{"compound": "Pd₁₆SbP₅", "space_group": "P1̄", "method": "r2SCAN", "principal EFG component Vzz at the Sb site [×10²¹ V/m²]": 13.9, "asymmetry parameter of the electric field gradient at Sb": 0.66, "size of the Sb NMR quadrupolar coupling CQ [MHz]": 182, "highest zero-field quadrupole resonance frequency of the Sb nuclei [MHz]": 51.0}
{"compound": "LaGa₄Al", "space_group": "Cmcm", "method": "r2SCAN", "N_5d(EF) of La in states/(eV·La atom)": 0.48, "N_4f(EF) of La in states/(eV·La atom)": 0.15, "N_4s(EF) of Ga in states/(eV·Ga atom)": 0.081, "N_4p(EF) of Ga in states/(eV·Ga atom)": 0.27, "N_3p(EF) of Al in states/(eV·Al atom)": 0.15}
{"compound": "In2ZrCl5F", "space_group": "I4mm", "method": "r2SCAN+rVV10", "energy above the ground-state hull [meV per atom]": 52, "cohesive energy of the solid [eV atom⁻¹]": 3.98, "D_calc [g/cm³]": 3.65}
{"compound": "HfTa2AlC2", "space_group": "P63/mmc", "method": "r2SCAN", "resistivity × MFP, worst axis [×10⁻¹⁶ Ω m²]": 53.4}